First-principles data

[DFT-r2SCAN] Ba₃Ga(BO₃)₃ (space group #148): bulk modulus B = 96 GPa
[DFT-r2SCAN] Ti₃TaGe₂C₂ (space group #156): bulk modulus B = 181 GPa
[r²SCAN+U] Fe₂Ti₂O₇ (space group #12): bulk modulus B = 155 GPa
[DFT-r2SCAN] Li₂CaI₄ (space group #91): bulk modulus B = 17 GPa
[DFT-r2SCAN] Cr₃MnAl₂ (space group #99): bulk modulus B = 93 GPa
[DFT-r2SCAN] AgMgGaSe₃ (space group #9): bulk modulus B = 53 GPa
[DFT-r2SCAN] Ta₂ReOs (space group #225): bulk modulus B = 305 GPa
[DFT-r2SCAN] kagome FeSn: bulk modulus B = 95 GPa